DFT results

Cs4RbCuO2Te in P4/mmm (+2.25% shear strain between [110] and [001]) was studied in HISS (remark: without LO-TO splitting), where its ω$_{max}$(Γ) equals 622 cm⁻¹.
Within GGA-PBEsol, GaRuZn in Pmmm, no. 47 (remark: without LO-TO splitting) is found to have an ω$_{max}$(Γ) of 305 cm⁻¹.
Within r²SCAN, Au$_4$CaLaPd$_6$ in Immm, no. 71 (remark: without LO-TO splitting) is found to have an ω$_{max}$(Γ) of 241 cm⁻¹.
Within MACE-MPA-0 (machine-learned potential), ordered K$_{0.75}$Na$_{0.25}$Cl in Cmmm, no. 65 (remark: without LO-TO splitting) is found to have an ω$_{max}$(Γ) of 164 cm⁻¹.